Computed values

crystal; symmetry; system; theory; typical nearest-neighbour Ti–Ti separation [Å]; typical distance d(Ti–Si) to the closest Si atom [Å]; typical nearest-neighbour Si–Si separation [Å]
titanium disilicide; Cmcm; titanium atoms randomly occupying silicon lattice sites, 3.0 per 100 lattice sites, or 5% of the Si sites; PBEsol; 3.17; 2.55; 2.46